Calculated properties

a (100) slab in vacuum with 6 cation layers cleaved from bulk θ-Al$_2$O$_3$ (space group C2/m) (1 substitutions of 2 N for 3 O on each face per 33 Å² cell, 2×1 supercell, hkl referred to 11.8 × 2.9 × 5.6 Å) was studied in r2SCAN+rVV10 (remark: not checked against measurements), where its surface stress along the 5.81 Å cell edge (tensile positive) equals 0.41 N/m, its tension-positive surface stress at right angles to the cell's 5.81 Å side equals 6.52 N/m and its shear surface stress abs(f$_{12}$) (axis 1 along the 5.81 Å lattice vector) equals 0.00 N/m.
the gas-phase protolysis Ni(CH2CHCH2)Cp + H2O2 → Ni(OOH)Cp + CH3CHCH2 was studied in PW6B95-D3(BJ)//ωB97X-D3(BJ) (remark: the same calculation in ωB97M-V missed its lab check on transition metals' reaction enthalpies), where its H(products) − H(reactants) at 298 K equals -1.1 kJ/mol.
Within DD-PBE0 on HSE06 geometries, an interstitial Pt atom in gallium nitride (GaN) (charge +3, spin 1/2, about C1 symmetry, nucleus: Ga with 4 N at 1.93 to 1.98 Å, 4.32 Å from the atom with the most spin) (remark: this charge is never the stable one) is found to have a ⁶⁹Ga quadrupolar coupling constant C$_Q$ of 22.2 MHz and a spin-up minus spin-down electron count in the atom's Voronoi cell of 0.027 electrons.
Within r2SCAN+rVV10, the reaction Si-O + H2S → Si-SH + H-O of one molecule with one Si-O bond in Si$_{36}$F$_8$O$_{68}$ model of FSG (SiOF) containing 7 atom % F (bare site, one Si–O bond (1.63 Å, Si–O–Si angle 132°) chosen for a low-lying TS, with 4 O around the Si to be attacked and 2 Si around the leaving O) (remark: the glass is a bond-switching model) is found to have a Bader charge on the attacked Si atom of 3.28 e and a QTAIM charge of the leaving O atom of -1.62 e.
Within r2SCAN + harmonic transition-state theory, S diffusing interstitially in ruthenium (Ru) (P6$_3$/mmc, no. 194) (1 bar S$_2$ atmosphere, fastest transport direction, lying in the (001) plane, ideal dilute solution assumed, compound formation excluded) (remark: not checked against measurements; the small cell strains the interstitial, raising its energy; the small cell strains the saddle, raising its energy) is found to have a common logarithm of the permeability coefficient in atoms per metre per second at 100 °C of -40.9, a common logarithm of the permeability coefficient in atoms per metre per second at 400 °C of -15.0 and a common logarithm of the permeability coefficient in atoms per metre per second at 800 °C of -2.9.
The reaction O-WF5* + AlEt3 → O-WEtF4* + AlEt2F (ligand swap with a co-reactant; following O-H* + WF6 → O-WF5* + HF; the grafted W is bonded to one O of the surface) on α-cristobalite SiO2(101) with 4.9 single silanols per nm² (1.63 nm² cell) was studied in transition-state theory on r2SCAN+rVV10 (remark: not checked against measurements; the products lie above the transition state), where its log₁₀ of the first-order rate constant for reaction from the adsorbed state, in s⁻¹, at 100 °C equals 5.7, its log₁₀ of the first-order rate constant for reaction from the adsorbed state, in s⁻¹, at 200 °C equals 7.0, its log₁₀ of the first-order rate constant for reaction from the adsorbed state, in s⁻¹, at 300 °C equals 7.8 and its log₁₀ of the first-order rate constant for reaction from the adsorbed state, in s⁻¹, at 400 °C equals 8.4.
Zr on Y's site next to interstitial O in cubic Y2O3 (Ia-3) (charge -1, C1 symmetry, local vibrational mode: the highest of 3, mainly a stretch of Zr-O) was studied in RPBE at r2SCAN's lattice (remark: its lab check passed, but had no case like this), where its harmonic wavenumber equals 665 cm-1.
Within binary-encounter-Bethe (BEB) theory on G0W0 levels//ωB97X-D3(BJ), gaseous InHBr (name: bromohydridoindium) (remark: not checked against measurements) is found to have an electron ionization (EI) cross-section peak energy of 62 eV.
Within DFT (r2SCAN), Ga2O3 (R-3c) (corundum-type structure, in shear on (0001) along [-1100], other stresses relaxed) (remark: past the first instability in r2SCAN) is found to have a min. phonon freq. (17.5% shear strain, small-supercell q-points, excl. Γ acoustic modes, imaginary if < 0) of -0.55 THz and a min. phonon freq. (21% shear strain, small-supercell q-points, excl. Γ acoustic modes, imaginary if < 0) of -2.42 THz.
Within r2SCAN with a full core hole, an O atom (neighbours Zn at 1.88 Å (which has 4 O), Zn at 1.95 Å (4 O), Zn at 1.96 Å (4 O)) in amorphous oxide of In and Zn in the atomic ratio 1:3 (defect-free, melt-quenched sample 5, broadened by 1 eV, energy scale aligned to the experimental peak of ZnO) (remark: not checked against measurements; a learned potential made the glass) is found to have a X-ray absorption cross-section σ at O K-edge peak 1 of 3 of 1.09 Mb, an oxygen K-edge photoabsorption cross section at peak 2 of 3 of 0.49 Mb and an O K-edge XAS peak height (absolute cross section, 3rd of 3 peaks) of 0.48 Mb.
A C atom (bonded to 2 C and 2 Co) of intact adsorbed dicobalt hexacarbonyl tert-butylacetylene on HfO$_2$(-111) (monoclinic, clean surface) (adsorbed at a surface density of 0.76 × 10¹⁴ per cm²) was studied in PBEsol ΔSCF on r2SCAN+rVV10 geometries (remark: its lab check passed, but had no case like this; at best metastable, as a reacted form is lower; less sure, as electrons probably drifted into a level that the hole pulls down), where its C 1s core-level binding energy (CLBE, from the surface's pre-adsorption vacuum level, aligned to one measured peak) equals 289.34 eV.
Within hybrid DFT (HSE06), an O–Sc defect pair (O$_{\mathrm{N}}$–Sc$_{\mathrm{Al}}$) in aluminum nitride (AlN) (charge 0, spin 1/2, about C1 symmetry, nucleus: Al with 3 N at 1.89 to 1.92 Å and 1 O at 1.96 Å, 2.94 Å from the atom with the most spin) is found to have a quadrupole coupling constant C$_Q$(²⁷Al) of 9.25 MHz, a quadrupolar asymmetry parameter η$_Q$ of 0.21, a spin-up minus spin-down electron count in the atom's Voronoi cell of 0.190 electrons, a PAW-sphere s spin population of the atom of 0.012 electrons, a N$_p$↑ − N$_p$↓ in the atom's PAW sphere of 0.030 electrons and a d-orbital spin population in the atom's PAW sphere of 0.016 electrons.
Within r2SCAN+rVV10, Si,Ce co-doped antipolar orthorhombic Pbca Hf$_{0.5}$Zr$_{0.5}$O$_2$ with 3.12% Si and 3.12% Ce on the cation sites (σ = 0, single SQS configuration, Hf$_{15}$Zr$_{15}$SiCeO$_{64}$) is found to have an effective number of nearest neighbors of Si of 4.7, a mean bond length around Si of 1.767 Å, an effective number of nearest neighbors of Hf of 6.8, a mean bond length around Hf of 2.134 Å, an effective number of nearest neighbors of Zr of 6.8 and a mean bond length around Zr of 2.147 Å.
Si$_3$Ge (P-4m2) doped with bismuth to 3.8×10²⁰ cm⁻³ (1.04% of the silicon sites) (chemically ordered alloy, neutral supercell dopants, site coordinated by 2 Si + 2 Ge, host r2SCAN lattice constants, mm2 site symmetry, SOC neglected) was studied in TASK on r2SCAN geometries (remark: the same calculation in HSE06 missed its lab check; another form is close in energy, and other methods may prefer it), where its optical effective mass for E ∥ c (pure host, rigid bands, equal electron count) equals 0.345 m_e and its conductivity effective mass perpendicular to c (pristine host, rigid-band model, same electron density) equals 0.496 m_e.
interstitial O near the interface of amorphous ZrO2 on amorphous Al2O3 (2.7 Å into the amorphous Al2O3 from interface 1, bonded to 1 Al + 1 O at charge +2, bonded to 2 Al + 1 Zr at charge -2) was studied in hybrid DFT (HSE06) (remark: one site in one model; not converged with the cell's size; its depth differs with its charge; this method missed its lab check), where its E$_t$ − E$_v$ (-1/-2), a-Al$_2$O$_3$ equals 1.63 eV and its (-1/-2) charge transition level below the CBM of amorphous Al$_2$O$_3$ equals 3.80 eV.
the product complex of the gas-phase protolysis MoHCp(CO)3 + N2H4 → MoH(NH2NH)(CO)3 + CpH (singlet spin state) was studied in ωB97X-D3(BJ), where its S$_{rel}$ (298 K, 1 bar, separated reactants as zero) equals -161.3 J/(mol K) and its net charge of the first reactant fragment from Hirshfeld population analysis equals 0.01 e.
Within r2SCAN+rVV10, GaEt3 adsorbed on bare θ-TaN(0001), ending in Ta (molecular adsorbate, areal density 1.12 nm⁻²) (remark: the surface is metastable, as it has a lower form; at best metastable, as a reacted form is lower in r2SCAN+rVV10) is found to have a surface deformation energy of 0.25 eV, an adsorbate preparation energy of 2.08 eV, an interaction energy of the strained adsorbate and surface in the distortion/interaction analysis of -5.33 eV and a non-local van der Waals contribution to the adsorption energy of -0.83 eV.
A Ga atom (bonded to 4 O; 3.41 Å from the defect) at an O vacancy with one H 2.5 Å away (charge -1; as H on metal; the missing O was bonded to 2 In, 1 Ga and 1 Zn; the metals nearest to the vacant site are In at 1.8 Å, In at 1.9 Å, Ga at 2.3 Å, Zn at 2.5 Å and Zn at 3.7 Å) in amorphous In-Ga-Zn oxide (In:Ga:Zn = 1:3:2) was studied in LAK on r2SCAN geometries (remark: such values missed their lab check; a learned potential made the glass; metals trap two of the electrons, and in HSE06 such forms are almost never as stable as charge +1), where its ⁷¹Ga quadrupolar coupling constant C_Q equals 14.0 MHz.
Within harmonic transition-state theory on RPBE//rev-vdW-DF2, the reaction Cu(P(CH3)3)(Cp)* → Cu(cyclo[CCHCHCHCH])(P(CH3)3)* + H* on Cu(111) (remark: an adsorbate's ring lies on the surface, and has nearly left its metal) is found to have a lg(k$_{rev}$/s⁻¹) at 300 °C, site-normalised, unit coverages of 3.5.
The reaction Hf* + 4 F* + 2 Zn(C2H5)2(g) → Hf vacancy + HfF2(C2H5)2(g) + 2 ZnF(C2H5)(g) at a top Hf atom (originally bonded to 6 F) on HfF4(-111) (1.78 nm² cell) was studied in r2SCAN+rVV10 (remark: this method missed its lab check on which materials etch), where its net reaction energy per atom removed equals 5.18 eV.
the oxygen interstitial (O_i) in the vicinity of the Al$_2$O$_3$–4H-SiC(0001) interface (Al$_2$O$_3$/4H-SiC interface 2 (C face, (000-1)), 5.0 Å into the 4H-SiC, bonded to 1 C and 2 Si for q = +2, to 3 Si for q = -2) was studied in HISS (remark: one site in one model; shallow levels aren't counted; involves a charge that breaks a bond of the interface's own), where its most stable defect charge state at the valence-band edge of 4H-SiC equals 1 e and its stable defect charge in the n-type limit (E$_F$ = E$_{CBM}$) of 4H-SiC equals -2 e.
Within r2SCAN+rVV10//rev-vdW-DF2, the reaction CH3CH2I* → CH2CH2I* + H* on Ir(111) precovered with 3.1 acac per nm² (1.61 nm² cell, acac: acetylacetonate) (remark: the same calculation in rev-vdW-DF2 missed its lab check on clean surfaces' barriers; the layer has a lower arrangement that the search missed; the barrier may be too high, as the path starts above the reactants' lowest state; the layer rearranges into a higher form than its reference, and a lower one may exist; the search may have missed a lower arrangement of the layer) is found to have a forward barrier E$_a$,fwd, referenced to the adsorbed reactant of 1.22 eV and an energy of the activated complex relative to the reactant in the gas phase of 0.80 eV.
The reaction H2O(g) → O(surface) + H2(g) on O-adsorbed Pd(111) (θ = 11.4 O/nm², initially adsorbate-free surface) (0.79 nm² surface cell) was studied in r2SCAN+rVV10 (remark: this method missed its lab check; a rebuilt layer, which a real surface needn't reach; its electronic state is in doubt; r2SCAN+rVV10's magnetism here may be an artefact), where its cumulative average reaction energy up to this coverage, starting from zero equals 1.50 eV.
Within DFT (r2SCAN), a Ga atom (bonded to 4 O; 3.02 Å from the defect) at an O vacancy (charge 0; the missing O was bonded to 3 Ga; nearest metals Ga at 1.5 Å, Ga at 1.5 Å, Ga at 2.4 Å, Ga at 3.0 Å and Ga at 3.0 Å) in amorphous oxide of In and Ga in the atomic ratio 1:2 (remark: such values missed their lab check; a learned potential made the glass) is found to have a ⁷¹Ga quadrupolar coupling constant C_Q of 21.6 MHz and a η$_Q$ of 0.53.
diffusion of the Sc self-interstitial along the Σ3 (112)[1-10] symmetric tilt grain boundary in L12 Al3Sc was studied in DFT (r2SCAN) (remark: not checked against measurements; the defect's lowest form includes an antisite, and might come apart), where its defect segregation energy with respect to bulk Al$_3$Sc (negative = bound) equals -3.51 eV.
A Si-vacancy complex (Si$_{\mathrm{C}}$–v$_{\mathrm{C}}$) in diamond (carbon) (charge 0, spin 1, about D3d symmetry, nucleus: Si with 6 C at 1.98 to 1.99 Å, part of the defect, 1.98 Å from the atom with the most spin) was studied in hybrid DFT (HSE06), where its spin-up minus spin-down electron count in the atom's Voronoi cell equals 0.027 electrons, its PAW-sphere s spin population of the atom equals -0.021 electrons, its N$_p$↑ − N$_p$↓ in the atom's PAW sphere equals -0.048 electrons and its d-orbital spin population in the atom's PAW sphere equals 0.095 electrons.
Within r2SCAN ΔSCF on r2SCAN+rVV10 geometries, a surface Ti atom (bonded to 5 O, and to N of the adsorbate; 1.5 Å below the adsorbate-free surface's top heavy atom; one of 2 alike) beside intact adsorbed Hf(NMe2)4 on hydroxylated (001) surface of anatase TiO$_2$ with 4.7 terminal OH groups per nm² (adsorbed at a surface density of 0.78 × 10¹⁴ per cm²) (remark: its lab check passed, but had no case like this; the real surface's full reconstruction is left out; at best metastable, as a reacted form is lower; less sure for a transition metal in a compound) is found to have an initial-state part of BE(Ti 2p3/2) − BE(substrate Ti 2p3/2) of -0.24 eV.
Within r2SCAN with half a core hole, an O atom (neighbours Zn at 1.87 Å (which has 3 O), Zn at 2.06 Å (4 O), In at 2.23 Å (5 O), In at 2.30 Å (5 O); 3.11 Å from the defect) at an O vacancy (charge +2; the missing O was bonded to 2 In and 2 Zn; nearest metals Zn at 2.3 Å, In at 2.3 Å, In at 2.4 Å, Zn at 2.9 Å and Zn at 3.2 Å) in amorphous In-Ga-Zn oxide (In:Ga:Zn = 1:1:2) (1 eV broadening, energy scale calibrated to ZnO's measured peak) (remark: such values missed their lab check; a learned potential made the glass; includes a lasting rearrangement of the glass) is found to have an oxygen K-edge XAS onset (0.25 Mb cross-section threshold) of 531.66 eV, an intensity-weighted mean energy of the O K-edge absorption (528–548 eV) of 538.30 eV, an energy position of peak 1 of 4 in the O K-edge X-ray absorption near-edge structure of 533.8 eV, an energy position of oxygen K-edge XANES peak 2 of 4 of 536.2 eV, a photon energy at the 3rd of 4 O K-edge absorption maxima of 538.8 eV and an E$_{peak}$ (O K-edge XAS, peak 4 of 4) of 543.4 eV.
solid Ir(C12H15Si)(cod) (C12H15Si has SMILES C[Si](C)(C)[c-]1ccc2ccccc21) (molecular crystal, space group Pbca, 8 formula units per primitive cell, hypothetical packing copied from the Co analogue) was studied in r2SCAN+rVV10//rev-vdW-DF2 (remark: the same calculation in rev-vdW-DF2 missed its lab check on differences between like compounds), where its sublimation energy excluding zero-point and thermal contributions equals 132.8 kJ/mol and its estimated sublimation enthalpy ΔH$_{sub}$ at 298 K (static ΔE$_{sub}$ − 2RT) equals 127.8 kJ/mol.
Within r2SCAN+rVV10, the etch step SF4(g) → F (on 1 Si) + SF3 (on 1 C) (SF4 breaking its S-F bond) on bare 4H-SiC(11-20) surface (1.07 nm² surface cell) (remark: not checked against measurements; no saddle was found) is found to have a ΔE‡ relative to the initial state of 0.00 eV.
Within LAK on r2SCAN geometries, an O atom (bonded to 1 Ga and 3 Zn; 3.74 Å from the defect) at an O vacancy holding two H (charge 0; as two H on metals; the missing O was bonded to 1 Ga and 3 Zn; nearest metals Ga at 1.8 Å, Zn at 2.0 Å, Zn at 2.7 Å, Zn at 2.8 Å and Zn at 3.1 Å) in amorphous oxide of Ga and Zn in the atomic ratio 1:5 (remark: such values missed their lab check; a learned potential made the glass) is found to have a C_Q(¹⁷O) of 2.25 MHz.
An O atom (bonded to 1 Ga and 2 Zn; 3.49 Å from the defect) at an O vacancy (charge +2; the missing O was bonded to 2 Ga and 1 Zn; nearest metals Ga at 3.0 Å, Zn at 3.0 Å, Ga at 3.0 Å, Ga at 3.0 Å and Ga at 3.7 Å) in amorphous oxide of Ga and Zn in the atomic ratio 1:1 was studied in LAK on r2SCAN geometries (remark: such values missed their lab check; a learned potential made the glass; includes a lasting rearrangement of the glass), where its C_Q(¹⁷O) equals 5.11 MHz.